DFT results

Calculations on CH2CH* → CH2* + CH* on TaN(10-11) (ε phase, N-term.) with rev-vdW-DF2 (remark: not checked against measurements) yield a reaction energy with each species adsorbed separately of -0.55 eV.
Calculations on the reaction Si-O + HF → Si-F + H-O of one molecule with one Si-O bond in Si27C18O45H54 model of porous organosilicate glass (SiCOH) with two methyls for every three silicon atoms (lowest identified by screening such bonds) with rev-vdW-DF2 on r2SCAN+rVV10 geometries (remark: the same calculation in r2SCAN+rVV10 missed its lab check on reaction energies; the glass is a bond-switching model) yield a ΔEr with respect to the isolated gas molecule and the empty glass host (exothermic if < 0) of -0.63 eV.
With r2SCAN+rVV10//rev-vdW-DF2, we obtain for the reaction SiCl3* → SiCl2* + Cl* on Si-terminated PtSi(011) (axes b < a < c) (remark: not checked against measurements) a reaction energy with each species adsorbed separately of -0.33 eV.
Calculations on the reaction MoOF4 → MoOF3* + F* on W (110), bare (supercell area of 1.13 nm²) with r2SCAN+rVV10 (remark: not checked against measurements; other bonds change too) yield a reaction energy from the separated reactants to the adsorbed products of -4.86 eV.
With rev-vdW-DF2//r2SCAN+rVV10, we obtain for the reaction SnCl4 → SnCl3* + Cl* on Ge(100)-(2×1), with one H on each dimer atom (1.28 nm² cell) (remark: not checked against measurements) a reaction energy from the separated reactants to the adsorbed products of -0.80 eV.
With r2SCAN+rVV10, we obtain for the reaction RuO4 → RuO4* (between the inhibitors) at a full inhibitor layer of CF3COOH (bound by CF3COOH → C2O2F3* + ½ H2; 6.3 per nm²) on Ru (0001), bare (supercell area of 1.57 nm²) (remark: not checked against measurements; the inhibitors move aside, over an unknown barrier) a reaction energy from the separated reactants to the adsorbed products of -2.69 eV.
With rev-vdW-DF2//r2SCAN+rVV10, we obtain for the reaction BuSH → SBu* + H* (by S-H scission; BuSH = butanethiol) on Co(0001), with a full layer of H in fcc hollows (0.84 nm² cell) (remark: not checked against measurements) a reaction energy from the separated reactants to the adsorbed products of 0.30 eV.
With r2SCAN on r2SCAN+rVV10 geometries, we obtain for the reaction Si-N + H2 → Si-H + H-N of one molecule with one Si-N bond in silicon-rich amorphous SiN:H containing 13 at.% hydrogen (modeled as Si52N56H16) (attack on Si bonded to 4 N, cleaving one typical 1.75 Å bond to N that links 3 Si, at 125° and 127° to that bond) (remark: the same calculation in r2SCAN+rVV10 missed its lab check on reaction energies; the glass is a bond-switching model) a ΔEr with respect to the isolated gas molecule and the empty glass host (exothermic if < 0) of 1.23 eV.
Calculations on the reaction [C4H10O3P]H* + Hf(NMe2)4 → [C4H10O3P]Hf(NMe2)3* + HNMe2 (Hf(NMe2)4 = tetrakis(dimethylamido)hafnium) at a full inhibitor layer of butylphosphonic acid (bound by BuPO3H2 + OH* → PC4H10O3* + H2O; 3.3 per nm²) on non-crystalline HfO2 with 6.7 surface OH groups per square nanometer (supercell area of 1.19 nm²) with ωB97M-V//r2SCAN+rVV10 (remark: not checked against measurements; one patch of a glass that a learned potential made) yield a reaction energy from the separated reactants to the adsorbed products of -1.63 eV.
With r2SCAN+rVV10//rev-vdW-DF2, we obtain for the reaction MoCp(CO)2(NO)* + O* → Mo(CO)2(NO)* + cyclo[CH(O)CHCHCHCH]* on Mo(110) (remark: this method puts whole depositions too far uphill) a reaction energy with each species adsorbed separately of 1.86 eV.
With optB88-vdW//rev-vdW-DF2, we obtain for the reaction SiBrN(CH3)2* → SiN(CH3)2* + Br* on Si-terminated hexagonal MoSi2(10-11) (remark: not checked against measurements; the surface itself rearranges) a reaction energy with each species adsorbed separately of -0.33 eV.
With RPBE//rev-vdW-DF2, we obtain for formation of cyclo[C(CH3)CH2CH2CH2CH2]* and H* from cyclo[CH(CH3)CH2CH2CH2CH2]* on the Pt(111) facet (remark: not checked against measurements) a reaction energy with each species adsorbed separately of 0.44 eV.
Calculations on the reaction C-H* + RuO4 → C-(RuO4·H)* on methyl-functionalized amorphous SiO2 (model of SiOCH) with 2.8 Si-CH3/nm² and 1.4 OH/nm² (supercell area of 1.45 nm²) with ωB97M-V//r2SCAN+rVV10 (remark: not checked against measurements; one patch of a glass that a learned potential made; the slab may have a lower form) yield an adsorbed-product state energy with respect to the isolated reactants (with annealing of the surface) of -2.54 eV.
With r2SCAN+rVV10//rev-vdW-DF2, we obtain for scission of surface-bound NCCHO into surface-bound HCO and CN on Cu(111) (remark: not checked against measurements) a reaction energy with each species adsorbed separately of 0.03 eV.
Calculations on the reaction N-H* + Ru(chd)(CO)3 → N-Ru(CO)3(chd·H)* (Ru(chd)(CO)3 = tricarbonyl(1,3-cyclohexadiene)ruthenium) on amorphous Si3N4 with 4.3×10¹⁴ cm⁻² NH2 and 4.3×10¹⁴ cm⁻² NH (supercell area of 1.16 nm²) with ωB97M-V//r2SCAN+rVV10 (remark: not checked against measurements; its edge-sharing tetrahedra may be unusually reactive; one patch of a glass that a learned potential made; the slab has a lower form) yield a reaction energy from the separated reactants to the adsorbed products of 0.53 eV.
With rev-vdW-DF2, we obtain for Br atom transfer from adsorbed AlH3Br to the Al-terminated Al3Ti(110) surface, leaving AlH3* (remark: this method puts whole depositions too far uphill) a reaction energy with each species adsorbed separately of 0.09 eV.
With rev-vdW-DF2, we obtain for the decomposition of adsorbed SiBrI2 to adsorbed SiI2 and adsorbed Br on silicon-terminated TiSi(210) (indexed with b < c < a) (remark: not checked against measurements; a bond is so stretched that an adsorbate may be little more than its pieces) a reaction energy with each species adsorbed separately of -0.27 eV.
With optB88-vdW//rev-vdW-DF2, we obtain for CHCCHC(ads) → 2 CHC(ads) on Ir(211) (remark: not checked against measurements) a reaction energy with each species adsorbed separately of -0.88 eV.
Calculations on the dissociation of adsorbed Al(N(CH3)2)2Br into adsorbed Al(N(CH3)2)Br and N(CH3)2 on Al-terminated Al3Ta(110) with RPBE//rev-vdW-DF2 (remark: this method puts whole depositions too far uphill) yield a reaction energy with each species adsorbed separately of 0.14 eV.
Calculations on the surface reaction SiCl2F2_ads → SiClF2_ads + Cl_ads on CoSi(100), Co/Si termination with optB88-vdW//rev-vdW-DF2 (remark: not checked against measurements; an adsorbed state has a lower form, perhaps behind a barrier) yield a reaction energy with each species adsorbed separately of -1.07 eV.
With HSE06-D3(BJ)//r2SCAN+rVV10 with a CCSD(T) cluster correction, we obtain for the etch step (*Si)3SiF + CF3(g) → (*Si)2SiF(CF3) + *Si• (CF3• breaking the Si-Si back bond) on (111) surface of silicon with one F atop every top-layer Si atom (cell area 1.15 nm²) (remark: not checked against measurements; its electronic state is in doubt) a reaction energy from the separated reactants to the product of 0.08 eV.
Calculations on H atom transfer from adsorbed SiH3OH to the Si-terminated Mo5Si3(110) surface, leaving SiH2OH* with RPBE//rev-vdW-DF2 (remark: not checked against measurements) yield a reaction energy with each species adsorbed separately of -0.67 eV.
Calculations on the reaction Si-H* + HfCl4 → Si-HfCl3* + HCl on hydrogen-terminated 4H-SiC(0001) surface with one H bonded to each topmost Si (supercell area of 0.98 nm²) with optB88-vdW//r2SCAN+rVV10 (remark: not checked against measurements; on the hexagonally stacked one of this polytype's two terraces) yield a reaction energy from the separated reactants to the adsorbed products of 1.83 eV, a ΔE, separated reactants → separated products of 2.08 eV and an energy cost of desorbing the volatile by-product of 0.24 eV.
Calculations on the reaction B-C + HF → B-F + H-C of one molecule with one B-C bond in amorphous SiBCN with 8% H (modelled as Si28B24N54C8H10) (at one 1.61 Å bond picked as typical, with the attacked B bonded to 2 N and 1 C, and the leaving C to 1 B and 3 Si at angles of 102°, 110° and 132° to the bond) with rev-vdW-DF2 on r2SCAN+rVV10 geometries (remark: the same calculation in r2SCAN+rVV10 missed its lab check on reaction energies; the glass is a bond-switching model; this glass's gap and easiest reactions may be those of defects) yield a ΔEr with respect to the isolated gas molecule and the empty glass host (exothermic if < 0) of -0.93 eV.